First-principles data

PBEsol ΔSCF on r²SCAN+rVV10 geometries predicts that a surface Pd atom (bonded to 9 Pd, and to O of the adsorbate; 0.1 Å above the adsorbate-free surface's top heavy atom) beside intact adsorbed acetic acid on clean Pd(111) surface (adsorbed at an areal density of 0.95/nm²) has a Pd 3d5/2 core-level binding energy (CLBE, Fermi-level reference, aligned to one measured peak) of 335.07 eV and a Pd 3d5/2 core-level shift with respect to the substrate line of -0.02 eV.